Simulation summary

Q: What does hybrid DFT (HSE06) give for Mn_Si in 3C-silicon carbide (F-43m, #216) (spin magnetic moments of 4 and 5 μB in charge states -1 and -2, respectively)?
A: The E(−/2−) - E_VBM is 2.14 eV and the E_CBM - E(−/2−) is 0.09 eV.

Q: What does DD-RSH-CAM give for W_i in rhombohedral LAO (remark: a lower state may be missing; spin-orbit coupling matters here, and is left out; less sure for a partly filled d or f shell; r2SCAN misplaces the host's 4f levels; an unsure finite-size correction; the host's gap may be too wide; the guest may have taken a host atom's site; this method missed its lab check)?
A: The E(6+/5+) - E_VBM is 2.73 eV and the E_CBM - E(6+/5+) is 3.68 eV.

Task: estimate the DFT (r2SCAN) result for the C_Si-C_Si complex in β-silicon nitride (overall spin moment 0 μB when the defect charge is 0, 1 μB when it is -1, metastable arrangement when it is -1) (remark: one charge is never the lowest (negative U); the pair isn't bound at some charges; this method missed its lab check).
Answer: acceptor ionization energy (0/−) 3.13 eV and E_CBM - E(0/−) 1.86 eV

Q: What does hybrid DFT (HSE06) give for aluminum substituting for germanium in a free-standing black-phosphorus-like puckered GeS monolayer (remark: such values missed their lab check)?
A: The E(+/0) - E_VBM is 1.00 eV, the donor ionization energy (+/0) is 1.46 eV, the ε(+1/0) − E_vac is -4.59 eV, the acceptor ionization energy (0/−) is 1.74 eV, the E_CBM - E(0/−) is 0.71 eV and the ε(0/-1) − E_vac is -3.85 eV.

Task: estimate the DD-r2SCAN result for Sb_Ga in cubic gallium phosphide (ground-state structure at each charge state q) (remark: not checked against measurements).
Answer: E(+/0) - E_VBM 1.47 eV, pressure dependence of the (+1/0) level above EV, d(ET − EV)/dP 15 meV/GPa and ∂(E_CBM − ε(+1/0))/∂P -33 meV/GPa

Task: estimate the hybrid DFT (HSE06) result for Te on S's site beside a vacancy of S in the same plane in free-standing monolayer 2H-MoS2 (remark: such values missed their lab check).
Answer: E(+/0) - E_VBM -0.19 eV, donor ionization energy (+/0) 2.41 eV, ε(+1/0) − E_vac -6.56 eV, acceptor ionization energy (0/−) 1.73 eV, E_CBM - E(0/−) 0.49 eV and ε(0/-1) − E_vac -4.65 eV

Task: estimate the r2SCAN with HSE06 band edges result for Na_Sn in zinc orthostannate (P4122, #91) (remark: a charge may not be stable; the host's gap may be too narrow; the carriers probably lie mostly on the host's atoms).
Answer: acceptor ionization energy (0/−) 1.63 eV, E_CBM - E(0/−) 1.64 eV, E(−/2−) - E_VBM 1.73 eV and E_CBM - E(−/2−) 1.54 eV

Q: What does DD-RSH-CAM give for Ta_Bi in rhombohedral bismuth telluride (remark: spin-orbit coupling matters here, and is left out; less sure for a partly filled d or f shell; a charge may not be stable; this method missed its lab check)?
A: The E(2+/+) - E_VBM is 0.41 eV, the E_CBM - E(2+/+) is 0.28 eV, the E(+/0) - E_VBM is 0.59 eV and the donor ionization energy (+/0) is 0.11 eV.

Q: What does DFT (r2SCAN) give for Cu on Ga's site next to N on As's site in zinc-blende GaAs (F-43m) (in its lowest form at each charge) (remark: the spin is unsure)?
A: The acceptor ionization energy (0/−) is 0.09 eV, the pressure dependence of the (0/-1) level above EV, d(ET − EV)/dP is -1 meV/GPa and the ∂(E_CBM − ε(0/-1))/∂P is 111 meV/GPa.

Task: estimate the r2SCAN+rVV10 on r2SCAN geometries result for an extra La atom in amorphous GeO2 (mean over cells' lowest sites) (remark: not checked against measurements; a learned potential made the glass).
Answer: E(3+/+) - E_VBM 1.53 eV

Q: What does G0W0 from r2SCAN + r2SCAN+rVV10 relaxation energies give for Au_i in ordered Mg0.75Cd0.25Te (P-43m, #215) (chemically ordered alloy) (remark: a lower state may be missing; spin-orbit coupling matters here, and is left out; less sure for a partly filled d or f shell; the host's gap may be too narrow; not converged with the cell's size; not checked against measurements)?
A: The E(+/−) - E_VBM is 2.29 eV.

Task: estimate the hybrid DFT (HSE06) result for the Ti_Hf-In_Hf complex in baddeleyite-type hafnia (ground-state structure at each charge state q) (remark: the pair may not be bound; its two charges lie on unlike sites or axes; not checked against measurements).
Answer: E(2−/3−) - E_VBM 5.48 eV, pressure dependence of the (-2/-3) level above EV, d(ET − EV)/dP 34 meV/GPa and ∂(E_CBM − ε(-2/-3))/∂P -33 meV/GPa

Task: estimate the hybrid DFT (HSE06) result for the V_O-V_O complex in ordered Hf0.5Zr0.5O2 (Pc, #7) (Hf2Zr1-coordinated O site (⟨d⟩ 2.11 Å) and Hf2Zr2-coordinated O site (⟨d⟩ 2.19 Å), net magnetization 0 μB at charge -2, 1 μB at charge -3) (remark: one charge is never the lowest (negative U)).
Answer: E(2−/3−) - E_VBM 5.36 eV and E_CBM - E(2−/3−) 0.26 eV

Q: What does r2SCAN with HSE06 band edges give for Mn_Si in zirconium silicate (I41/amd, #141) (remark: less sure for a partly filled d or f shell; the host's gap may be too narrow; this method missed its lab check)?
A: The E(−/2−) - E_VBM is 4.60 eV and the E_CBM - E(−/2−) is 1.85 eV.

Q: What does hybrid DFT (HSE06) give for Hf_Y in C-type yttria (Y site, CN = 6 (O), d_avg = 2.28 Å, M = 0 μB (q = +1), 1 μB (q = 0), metastable at q = +1)?
A: The E(+/0) - E_VBM is 5.16 eV and the donor ionization energy (+/0) is 0.50 eV.

Task: estimate the hybrid DFT (HSE06) result for Tc_Zr in monoclinic zirconium dioxide (P21/c, #14) (spin magnetic moments of 3 and 2 μB in charge states 0 and -1, respectively).
Answer: acceptor ionization energy (0/−) 3.90 eV and E_CBM - E(0/−) 1.39 eV

Task: estimate the r2SCAN with HSE06 band edges result for interstitial Mn in InAl7N8 (Cm) (an ordered alloy) (remark: a lower state may be missing; less sure for a partly filled d or f shell; a charge may not be stable; an unsure finite-size correction; the host's gap may be too narrow).
Answer: E(4+/3+) - E_VBM 0.26 eV and E_CBM - E(4+/3+) 4.27 eV

Task: estimate the r2SCAN with HSE06 band edges result for B_O in B-niobium(V) oxide (C2/c, #15) (8f position, CN = 2 (Nb), average neighbour distance 1.94 Å) (remark: a lower state may be missing; an unsure finite-size correction; the host's gap is unsure; the carriers probably lie mostly on the host's atoms).
Answer: E(5+/4+) - E_VBM 3.24 eV and E_CBM - E(5+/4+) 0.82 eV

Q: What does G0W0 from r2SCAN + r2SCAN relaxation energies give for Ru_Si in hafnon (hafnium silicate) (remark: less sure for a partly filled d or f shell; an unsure finite-size correction; the host's gap may be too narrow; not converged with the cell's size; not checked against measurements)?
A: The E(3−/4−) - E_VBM is 6.65 eV.

Experiment gives Ge (Fd-3m) a defect level above the valence band of 0.09 eV (for Hg, acceptor).
Q: What does hybrid DFT (HSE06) give for Hg_Ge in diamond-cubic germanium (Fd-3m, #227) (ground-state structure at each charge state q) (remark: the spin is unsure)?
A: The acceptor ionization energy (0/−) is 0.12 eV, the pressure dependence of the (0/-1) level above EV, d(ET − EV)/dP is 2 meV/GPa and the ∂(E_CBM − ε(0/-1))/∂P is 49 meV/GPa.

Q: What does DFT (r2SCAN) give for the H_i-N_O complex in β-gallium(III) oxide (C2/m, #12) (O site, CN = 3 (Ga), d_avg = 1.87 Å, M = 0 μB (q = +2), 1 μB (q = +1), metastable at q = +1) (remark: one charge is never the lowest (negative U); the pair isn't bound at some charges; this method missed its lab check)?
A: The E(2+/+) - E_VBM is 0.32 eV and the E_CBM - E(2+/+) is 2.71 eV.

Task: estimate the HSEsol result for the H_i-V_Si complex in α-quartz silica (P3221, #154) (ground-state structure at each charge state q) (remark: not checked against measurements).
Answer: E(+/0) - E_VBM 2.50 eV

Task: estimate the DFT (r2SCAN) result for the V_Al-O_As complex in zinc-blende aluminum arsenide (ground-state structure at each charge state q) (remark: not checked against measurements).
Answer: E(−/2−) - E_VBM 0.88 eV, pressure dependence of the (-1/-2) level above EV, d(ET − EV)/dP -5 meV/GPa and ∂(E_CBM − ε(-1/-2))/∂P -14 meV/GPa

Task: estimate the r2SCAN+rVV10 result for Al on Ge's site in free-standing monolayer GeSe (puckered) (remark: such values missed their lab check).
Answer: E(+/0) - E_VBM 0.39 eV, donor ionization energy (+/0) 1.22 eV, ε(+1/0) − E_vac -4.60 eV, acceptor ionization energy (0/−) 1.10 eV, E_CBM - E(0/−) 0.51 eV and ε(0/-1) − E_vac -3.89 eV

Task: estimate the hybrid DFT (HSE06) result for Zr on C's site in C (Fd-3m) (net spin 0 μB at charge 0 and 1 μB at charge -1).
Answer: acceptor ionization energy (0/−) 4.86 eV and E_CBM - E(0/−) 0.44 eV

Q: What does DD-RSH-CAM give for Rh on Mg's site in MgZnO2 (Pmc21) (an ordered alloy) (remark: less sure for a partly filled d or f shell; the host's gap may be too wide)?
A: The E(3+/2+) - E_VBM is 1.28 eV, the E_CBM - E(3+/2+) is 4.46 eV, the E(2+/+) - E_VBM is 1.70 eV, the E_CBM - E(2+/+) is 4.04 eV, the E(+/0) - E_VBM is 2.63 eV and the donor ionization energy (+/0) is 3.10 eV.

Q: What does hybrid DFT (HSE06) give for interstitial Fe in alpha-quartz GeO2 (P3121) (remark: a lower state may be missing; less sure for a partly filled d or f shell; the host's gap may be too narrow; this method missed its lab check)?
A: The E(3+/2+) - E_VBM is 0.92 eV, the E_CBM - E(3+/2+) is 4.66 eV, the E(2+/0) - E_VBM is 4.36 eV and the E_CBM - E(2+/0) is 1.22 eV.

Q: What does DD-RSH-CAM give for Fe_i in luzonite-type Ga0.75Al0.25As (chemically ordered alloy) (remark: a lower state may be missing; a less sure level; less sure for a partly filled d or f shell; this method missed its lab check)?
A: The E(2+/+) - E_VBM is 0.94 eV and the E_CBM - E(2+/+) is 0.95 eV.

Task: estimate the dielectric-dependent range-separated hybrid r2SCAN result for Se-site Si in free-standing 1T-SnSe2 single layer (remark: the same atoms are lower as another defect; such values missed their lab check).
Answer: E(0/2−) - E_VBM 2.41 eV, E_CBM - E(0/2−) -0.05 eV and ε(0/-2) − E_vac -4.63 eV

Q: What does HSE06 on r2SCAN geometries give for an extra Ge atom in silicon-rich hydrogenated amorphous silicon nitride (SiN:H) with 13% H (mean over cells' lowest sites) (remark: not checked against measurements; the glass is a bond-switching model; a charge between them is left out, as it didn't stay on the guest; inside a band)?
A: The E(4+/2+) - E_VBM is -0.26 eV.

Q: What does HSEsol give for the Mg_Al-Ge_Al complex in α-aluminum oxide (ground-state structure at each charge state q) (remark: the pair may not be bound; its two charges lie on unlike sites or axes; not checked against measurements)?
A: The E(0/2−) - E_VBM is 6.24 eV, the pressure dependence of the (0/-2) level above EV, d(ET − EV)/dP is 36 meV/GPa and the ∂(E_CBM − ε(0/-2))/∂P is 13 meV/GPa.

Q: What does r2SCAN+rVV10 on r2SCAN geometries give for Pb_i in a-SiN:H ([H] = 20 at.%) (lowest-energy site per supercell, averaged over supercells) (remark: not checked against measurements; the glass is a bond-switching model; the guest binds to a flaw of the glass in some cells)?
A: The E(2+/0) - E_VBM is 1.66 eV.